Simulation summary

Q: What does r2SCAN give for Hf2Ru3Ga2 intermetallic [C2/m]?
A: The reflectance at 450 nm is 48 %, the reflectance at 550 nm is 49 %, the reflectance at 633 nm is 48 % and the reflectance at 650 nm is 48 %.

Q: What does r2SCAN give for Dy2CdGe2 [P4/mbm]?
A: The reflectance at 450 nm is 49 %, the reflectance at 550 nm is 50 %, the reflectance at 633 nm is 47 % and the reflectance at 650 nm is 46 %.

Task: estimate the r2SCAN result for D03 Fe3Ni.
Answer: reflectance at 450 nm 55 %, reflectance at 550 nm 63 %, reflectance at 633 nm 61 % and reflectance at 650 nm 62 %

Q: What does r2SCAN give for La8CuSn2 intermetallic [C2/m]?
A: The reflectance at 450 nm is 53 %, the reflectance at 550 nm is 57 %, the reflectance at 633 nm is 58 % and the reflectance at 650 nm is 59 %.

Task: estimate the r2SCAN result for MgNi2In intermetallic [P6_3/mmc].
Answer: reflectance at 450 nm 47 %, reflectance at 550 nm 45 %, reflectance at 633 nm 54 % and reflectance at 650 nm 56 %

Q: What does r2SCAN give for Sc4TiRu5 [P4/mmm]?
A: The reflectance at 450 nm is 47 %, the reflectance at 550 nm is 46 %, the reflectance at 633 nm is 44 % and the reflectance at 650 nm is 44 %.

Q: What does r2SCAN give for As2CNZr4 [P-3m1]?
A: The reflectance at 450 nm is 44 %, the reflectance at 550 nm is 44 %, the reflectance at 633 nm is 48 % and the reflectance at 650 nm is 48 %.

Task: estimate the r2SCAN result for BaAgZnSn2 intermetallic [I-4m2].
Answer: reflectance at 450 nm 55 %, reflectance at 550 nm 53 %, reflectance at 633 nm 48 % and reflectance at 650 nm 48 %

Task: estimate the r2SCAN result for the hafnium aluminum silicide HfAlSi [Cmcm].
Answer: reflectance at 450 nm 54 %, reflectance at 550 nm 54 %, reflectance at 633 nm 53 % and reflectance at 650 nm 52 %

Task: estimate the r2SCAN result for MoRu6Al5 intermetallic [Immm].
Answer: reflectance at 450 nm 52 %, reflectance at 550 nm 50 %, reflectance at 633 nm 46 % and reflectance at 650 nm 46 %

Task: estimate the r2SCAN result for the nickel phosphide Ni5P2 [Ibam].
Answer: reflectance at 450 nm 46 %, reflectance at 550 nm 55 %, reflectance at 633 nm 58 % and reflectance at 650 nm 59 %

Q: What does r2SCAN give for La2Ni2Ga intermetallic [C2/c]?
A: The reflectance at 450 nm is 57 %, the reflectance at 550 nm is 55 %, the reflectance at 633 nm is 56 % and the reflectance at 650 nm is 56 %.

Task: estimate the r2SCAN result for LaMg2Cu2Sn2 intermetallic [R-3m].
Answer: reflectance at 450 nm 52 %, reflectance at 550 nm 46 %, reflectance at 633 nm 40 % and reflectance at 650 nm 41 %

Task: estimate the r2SCAN result for CaPdCuAs2 [I-4m2].
Answer: reflectance at 450 nm 42 %, reflectance at 550 nm 45 %, reflectance at 633 nm 48 % and reflectance at 650 nm 48 %

Task: estimate the r2SCAN result for HfCrMn [Imma].
Answer: reflectance at 450 nm 54 %, reflectance at 550 nm 54 %, reflectance at 633 nm 54 % and reflectance at 650 nm 54 %

Q: What does r2SCAN give for Zr2Pd2In intermetallic [P4_2/mnm]?
A: The reflectance at 450 nm is 53 %, the reflectance at 550 nm is 56 %, the reflectance at 633 nm is 55 % and the reflectance at 650 nm is 54 %.